Calculations on Ga1 Li1 Pd1 Ti1 (space group F-43m) with PET-OMAD-S+D3(BJ) (machine-learned potential) yield a bulk modulus of 135 GPa.
With MACE-MPA-0 (machine-learned potential), we obtain for In1 N1 Sn3 (space group Pm-3m) a bulk modulus of 36 GPa.
With DFT (PBEsol), we obtain for Zr2VW (space group R-3m) a bulk modulus of 143 GPa.
Calculations on N2 Si1 Zn1 (space group R-3m) with PET-OMat-S (machine-learned potential) yield a bulk modulus of 220 GPa.
Calculations on InAsO4 (space group Cmcm) with DFT (r2SCAN) yield a bulk modulus of 83 GPa.
With DFT (PBEsol), we obtain for Al1 As5 Ga4 In1 P1 (space group Pmm2) a bulk modulus of 69 GPa.
Calculations on Cs2RbInI4 (space group P2/m) with PET-OMat-S+D3(BJ) (machine-learned potential) yield a bulk modulus of 12 GPa.
With DFT (LDA), we obtain for H4 Rb2 Zn1 (space group I4/mmm) a bulk modulus of 25 GPa.
With MACE-MPA-0 (machine-learned potential), we obtain for TiMoSi4C6 (space group Pmm2) a bulk modulus of 187 GPa.
With DFT (PBEsol), we obtain for As4 Cd1 Mg1 Si2 (space group I-4) a bulk modulus of 65 GPa.
Calculations on Al9 Mo1 Rh1 W1 (space group P312) with MACE-MPA-0 (machine-learned potential) yield a bulk modulus of 140 GPa.
Calculations on Rh1 Ta1 (space group P2/m) with DFT (PBEsol) yield a bulk modulus of 257 GPa.